DFT results

Task: estimate the PBEsol+SOC result for cobalt at the iron position (Co_Fe) in Bi2FeAlO6 in R-3 (substitution level 1/4) (remark: not the ground state).
Answer: net spin moment of the cell 14.98 μB, largest spin moment on one atom 3.949 μB and largest orbital moment on one atom, in size 0.019 μB